Simulation summary

Compound & Symmetry & Case & measured & Method & Remark & Electron band mass [m_0] \\
\hline
GaAlO$_{3}$ & R3c, No. 161 & +3.6% biaxial strain parallel to (0001) & - & WC & - & 0.30 \\
Pb$_{3}$F$_{5}$I & Cmc2$_{1}$, No. 36 & P = 4.5 GPa & - & DFT-PBEsol & doubtful & 0.75 \\
WHfO$_{5}$ & I4mm, No. 107 & - & - & DFT (r2SCAN) & - & 0.48 \\
TiO$_{2}$ & P3$_{2}$21, No. 154 & (0001) biaxial strain, ε$_{∥}$ = +2.4%, ε$_{⊥}$ = 0 & unstrained TiO2 (anatase, I41/amd): electron mass 1 m_e (single crystal) & DFT-PBE & doubtful & 1.18 \\
Pb2ZrTiO6 & Pmm2 & +0.8% biaxial strain in the (001) plane & - & WC & doubtful & 0.97 \\
orthorhombic ZnGeN$_{2}$ & Pna2$_{1}$, No. 33 & -1.5% strain applied along the [010] axis & - & DFT-PBE & - & 0.17 \\
PbZrBa$_{2}$O$_{6}$ & I4/m, No. 87 & - & - & DFT-PBEsol & - & 0.37 \\
ordered WS$_{0.75}$Se$_{1.25}$ & P3m1, No. 156 & -2% biaxial strain parallel to (0001) & - & revTPSS & - & 0.47 \\
GaScYN$_{3}$ & P3m1, No. 156 & - & - & DFT (r2SCAN) & - & 0.38 \\
ordered Ga$_{0.25}$Al$_{0.75}$P$_{0.5}$As$_{0.5}$ & P3m1, No. 156 & - & - & DFT (LDA) & doubtful & 0.13 \\
PbSi$_{4}$C$_{7}$ & P$\bar{6}$, No. 174 & -1.5% strain applied along the [1$\bar{1}$00] axis & - & PBE+D3(BJ) & doubtful: the gap is so narrow that the bands may be inverted & 0.05 \\
alpha-quartz SiO$_{2}$ & - & +1% biaxial strain parallel to (0001) & SiO2 (amorphous): electron mass 0.5 m_e (film, tunnelling effective mass, thermally grown thin oxide, Fowler-Nordheim tunnelling) & DFT (r2SCAN) & - & 0.50 \\
ordered Mo$_{0.75}$W$_{0.25}$Se$_{2}$ & Imm2, No. 44 & (010) biaxial strain, ε$_{∥}$ = +3.6%, ε$_{⊥}$ = 0 & - & GFN1-xTB (tight binding) & - & 0.93 \\
Ti$_{3}$SrPb$_{2}$O$_{9}$ & Amm2, No. 38 & - & - & PBEsol+U & - & 0.81 \\
ordered BaZr$_{0.5}$Ti$_{0.5}$O$_{3}$ & P4/mmm, No. 123 & +1% strain applied along the [001] axis & - & DFT-PBEsol & doubtful & 0.66 \\
double perovskite TiLa$_{2}$MgO$_{6}$ & - & P = 6 GPa & - & DFT-PBE & - & 2.08 \\